* CaNi2Ga2 [P4/nmm], (100) surface, 4.1 Å film: WC vacuum work function 2.6 eV
* BaCuSi(112̄0) surface [P6̄m2, no. 187], thickness t = 8.2 Å: AM05 vacuum work function 2.3 eV
* Hf4MoGe3 [I4/mcm], (101) surface, 9.3 Å film: DFT-PBEsol vacuum work function 3.9 eV
* Re2SSeTe2, As substituting for S in a sheet, 1 in 6: DFT-r2SCAN vacuum work function 5.1 eV
* ZrIn3, (100) film, about 11 Å thick, with Mg for the outermost In: DFT-PBEsol vacuum work function 3.8 eV
* MgNi₂Cu₃(0001) surface [R3̄m, no. 166], thickness t = 12.5 Å: DFT-r2SCAN vacuum work function 4.2 eV
* Au₅In₂Sb₂(112̄0) surface [P3̄m1, no. 164], thickness t = 8.2 Å: BEEF-vdW (remark: doubtful: the cells may differ in a second way, such as a distortion that only some of them made, so their differences needn't come from the stated change) vacuum work function 4.4 eV
* NaSO₂(001) surface [P2/c, no. 13], thickness t = 14.4 Å: DFT-HSE06 vacuum work function 4.2 eV